the Hf-Li-Au-Hg compound HfLiAu3Hg in Cm was studied in DFT-r2SCAN (remark: doubtful: the cell and its end members may not have kept one structure), where its energy of mixing ΔE_mix (reference states: HfAu4Hg and HfLi4Hg, both in space group C2/m) equals -149.3 meV atom⁻¹.